Simulation summary

Calculations on the elementary step WOF4* → WF4* + O* on the Si termination of tetragonal WSi2(112) at 6.4 nm⁻² Cl precoverage (in-plane cell area 1.24 nm²) with harmonic transition-state theory on RPBE//rev-vdW-DF2 (remark: the layer has a lower arrangement that the search missed; the saddle has no imaginary mode on a rigid slab; the surface itself rearranges; may include a further rebuilding of the surface; may be too fast, as any rise to the separated fragments isn't counted) yield a log10 of the reactive sticking probability at 300 °C, assuming no blocking by the layer of -33.8.

Calculations on the reaction Ru(tmm)(CO)3* → Ru(CH2C(CH)CH2)(CO)3* + H* on Ru(10-15) precovered with 11.8 H per nm² (1.69 nm² cell, tmm: trimethylenemethane) with harmonic transition-state theory on optB88-vdW//rev-vdW-DF2 (remark: the same calculation in rev-vdW-DF2 missed its lab check on clean surfaces' barriers; may be too fast, as any rise to the separated fragments isn't counted) yield a log10 of the reactive sticking probability at 300 °C, assuming no blocking by the layer of 0.0.

With harmonic transition-state theory on rev-vdW-DF2, we obtain for the reaction TaI5* → TaI4* + I* on Al-terminated Al3Ta(110) precovered with 17.2 Al per nm² (1.4 nm² cell) (remark: this method missed its lab check on clean surfaces' barriers; may be too fast, as any rise to the separated fragments isn't counted) a log10 γ at 300 °C, γ = reaction probability per gas-surface collision of 0.0.

Calculations on Co(CO)3(NO)* dissociation to Co(CO)3* and NO* on the Si-terminated CoSi2(111) surface at a precoverage of 8.1 Cl nm⁻² (in-plane cell area 1.12 nm²) with harmonic transition-state theory on RPBE//rev-vdW-DF2 (remark: the surface itself rearranges; only an estimate, as no saddle converged; may be too fast, as any rise to the separated fragments isn't counted) yield a log10 of the reactive sticking probability at 300 °C, assuming no blocking by the layer of -29.5.